{"formula": "Ge4 Pb1 Sn1", "sg": "Cm, no. 8", "xc": "GGA-PBEsol", "D_calc [g cm⁻³]": 6.231, "mean nearest-neighbour distance [angstrom]": 2.547, "average bond length from Sn to its 4 closest atoms [angstrom]": 2.761, "average bond length from Pb to its 4 closest atoms [angstrom]": 2.800}